ωB97M-V/C-PCM//B3LYP-D4 run on the aqueous cleavage of the Si-N bond of SiF3-NHSiH3 (a cluster model of silicon nitride) by F⁻, 4 further explicit waters, etchant at 1 mol/L, an alternative to the lowest path found, associative path (remark: this method missed its lab check; ωB97M-V's Si-N barriers are far below those from measured etch rates) finished: Gibbs free energy of activation ΔG‡ at 25 °C for the greatest climb from the reactants or any previously reached minimum = 45.7 kJ/mol
DFT-r2SCAN run on a-GaZnO (Ga:Zn = 1:2), O atom (bonded to 1 Ga and 2 Zn at 1.81 to 1.92 Å), quenched structure 6, no defects (remark: such values missed their lab check; a learned potential made the glass) finished: C_Q(¹⁷O) = 5.63 MHz, electric field gradient asymmetry parameter = 0.39